| crystal | case | functional | remark | result |
|---|---|---|---|---|
| gaseous CFBr3 | name: tribromofluoromethane | binary-encounter-Bethe (BEB) theory on G0W0 levels//ωB97X-D3(BJ) | not checked against measurements | total electron-impact ionization cross section at 12 eV 0.488 Å²; total electron-impact ionization cross section at 15 eV 2.69 Å²; total electron-impact ionization cross section at 20 eV 6.12 Å²; total electron-impact ionization cross section at 30 eV 10.7 Å²; total electron-impact ionization cross section at 50 eV 14.2 Å²; total electron-impact ionization cross section at 70 eV 14.8 Å² |
| Al2O3 (amorphous, 7.2 surface OH per nm²) | N atom (bonded to 2 C and Si, and to Al of the surface) of intact adsorbed SiH2(NEt2)2, at a coverage of 0.45/nm² | PBEsol ΔSCF on r2SCAN+rVV10 geometries | its lab check passed, but had no case like this; one small patch, and a learned potential made the glass; the surface is metastable, as it has a lower form | core-level N 1s binding energy (from the vacuum level of the adsorbate-free surface, calibrated to one measured line) 404.51 eV |
| reactant-side complex (gas-phase protolysis, W(OH)2Cl4 + H2O → W(OH)3Cl3 + HCl) | in the singlet electronic state | PBE0-D3(BJ)//ωB97X-D3(BJ) | not checked against measurements | enthalpy at 298 K relative to the separated reactants -51.7 kJ/mol |
| H* on Al-terminated Al3Ta(110) with I preadsorbed at a coverage of 5.7 nm⁻² | 1.4 nm² surface supercell | optB88-vdW//rev-vdW-DF2 | the same calculation in rev-vdW-DF2 missed its lab check on clean surfaces | formation energy (against H2(g)) -0.41 eV; change in adsorption energy from the clean surface (positive if weaker) -0.46 eV |
| gaseous AlMe2(iBu) | name: isobutyldimethylaluminium | G0W0@ωB97X-D3(BJ)//ωB97X-D3(BJ) | not checked against measurements | binding energy of occupied level 2 (counted from the highest, with levels of like energy grouped) 10.0 eV; binding energy of occupied level 3 (counted from the highest, with levels of like energy grouped) 11.6 eV; binding energy of occupied level 4 (counted from the highest, with levels of like energy grouped) 11.7 eV; binding energy of occupied level 5 (counted from the highest, with levels of like energy grouped) 12.3 eV; binding energy of occupied level 6 (counted from the highest, with levels of like energy grouped) 12.7 eV; binding energy of occupied level 7 (counted from the highest, with levels of like energy grouped) 13.3 eV |
| nitrided SiO2 on 4H-SiC(11-20) | N atom (bonded to 1 H at 1.03 Å and 3 Si at 1.84 to 1.87 Å; bonded to the added H; 1.1 Å into the 4H-SiC from the interface) at interstitial H (charge +1; 1.9 Å into the 4H-SiC from the interface) in a stack | HSE06 ΔSCF | atoms' shifts narrowly missed their lab check; one small model of the interface | core-level N 1s binding energy (from the valence band maximum of 4H-SiC, calibrated to one measured line) 398.40 eV |
| amorphous In-Ga-Zn-O (In:Ga:Zn = 2:1:3) | O atom (bonded to 1 In and 2 Ga; 3.01 Å from the defect) at interstitial H (charge +1; as a hydroxyl; nearest metals Zn at 2.6 Å, Ga at 2.8 Å, In at 2.8 Å, In at 2.8 Å and Ga at 2.9 Å) | HSE06 on r2SCAN geometries | such values missed their lab check; a learned potential made the glass; includes a lasting rearrangement of the glass | quadrupole coupling C_Q of ¹⁷O 4.76 MHz |
| an extra Ir atom in amorphous La2Hf2O7 | charge -1, Fermi level at mid-gap, mean over cells' lowest sites | r2SCAN+rVV10 on r2SCAN geometries | not checked against measurements; a learned potential made the glass | solution energy (against bulk Ir) 3.16 eV; solution energy (against a free Ir atom) -4.42 eV |